Simulation summary

[r2SCAN on r2SCAN+rVV10 geometries] (101) face of alpha-cristobalite (SiO2) bearing 4.9 fluorine atoms per square nanometer, intact adsorbed HNMe2, surface coverage 0.61 nm⁻²: shift of the vacuum level by the adsorbate (relative to the adsorbate-free surface) = -0.89 eV
[r2SCAN] tetragonal ZrO2 (P42/nmc), σ = 0 (remark: the same calculation in r2SCAN+rVV10 missed its lab check): energy relative to the polar Pca21 phase = 30.4 meV per formula unit